First-principles data

crystal  symmetry  case  theory  remark  result
monoclinic HfO₂  -  Nb_Hf-S_O pair  HSE  Nb_Hf–S_O(+7) may not be converged; a level of Nb_Hf–S_O may be missing  total magnetic moment in charge state +7 0 μB
monoclinic Ga₂O₃  -  Ca_Ga-V_Ga pair  HSE  Ca_Ga–v_Ga(0) can rearrange into a lower defect; Ca_Ga–v_Ga can rearrange into a lower defect  total magnetic moment in charge state 0 2 μB
monoclinic ZrO₂  P2₁/c  La_Zr-Si_Zr pair  HSE  the host may rearrange around La_Zr–Si_Zr(+2)  total magnetic moment in charge state +2 3 μB
4H-SiC  P63mc  Al on Si's site next to B on Si's site  HSE  -  total magnetic moment in charge state 0 0 μB; total magnetic moment in charge state -1 1 μB; total magnetic moment in charge state -2 0 μB